[B3PW91] CsSnF2Br in Cm, neutral F vacancy, 35-atom cell: calculated HOMO-LUMO energy gap ΔEHL = 2.116 eV, total spin moment per cell = 1 μ_B, largest local spin magnetic moment μ_spin = 0.347 μ_B
[rev-vdW-DF2] PtPdSe₂O₆ in P1̄ (remark: doubtful: the cell and its end members may not have kept one structure): energy relative to the composition-weighted average of PdSeO₃ and PtSeO₃ in their P21/m forms = -1.138 meV atom⁻¹
[r2SCAN+SOC] Al₃ZnMg₃ in P6₃/m, mercury substitutional on aluminum (HgAl), on 1 of 12 sublattice sites (remark: doubtful): DOS within ~0.4 eV of EF = 0.336 states/eV per atom
[r2SCAN+rVV10] Ni3Al in Pmmn, (100) surface, 4.0 Å film: surface formation energy = 2.3 J/m2
[DFT-PBEsol] Al₅Ga₂N₇ in C2/m: V/N = 9 Å³/atom
[DFT-PBEsol] dinickel boride (110) surface in Fm3̄m, film thickness 8.5 Å: electron work function = 5.1 eV
[hybrid DFT (HSE06)] β′-Mg₉Si₅, germanium substitutional on silicon (GeSi) (site 2 of 3), on 1 of 10 sublattice sites: substitutional energy = -0.3 eV
[MS2] germanium nitride, slab model of the (0001) surface, thickness ~8 Å, As replacing the outermost N atoms: ionization potential (IP) = 5.8 eV
[BLYP] La₃Ba₅S₈ in R3̄m, bromine substitutional on sulfur (BrS) (next to 4 Ba and 2 La), on 1 of 16 sublattice sites (remark: doubtful: it includes the strain energy of another functional's geometry): substitutional energy = 1.4 eV
[hybrid DFT (HSE06)] Fe₄Ca₄P₄C₃N in I4mm: net magnetic moment μ = 0.4 Bohr magnetons per atom
[DFT-PBEsol] V2Ti2O7 in C2/m, (010) surface, 12.8 Å film: surface formation energy = 0.9 J/m2
[hybrid DFT (HSE06)] Sc5Si2Sb in Fmmm, neutral Si-on-Sb antisite, 32-atom cell: DOS within ~0.4 eV of EF = 0.878 states/eV per atom
[DFT (r2SCAN)] AlInPt₂Mg₄ (112̄0) surface in P6̄m2, film thickness 9.0 Å: DOS within ~0.2 eV of EF = 0.421 states/eV per atom
[DFT-PBEsol] Mn₄HfP₂ in P4₂/mnm: V/N = 12 Å³/atom
[vdW-DF2] Zn₂Au₂Ni (001) surface in C2/m, film thickness 5.3 Å: calculated energy gap = 0.0 eV
[BEEF-vdW] ordered PbS₀.₇₅Te₀.₂₅ in Cm, neutral sulfur vacancy defect (VS) (6-fold site), 32-atom simulation cell, with respect to the elemental phases (remark: doubtful: it includes the strain energy of another functional's geometry): energy of formation = 2.3 eV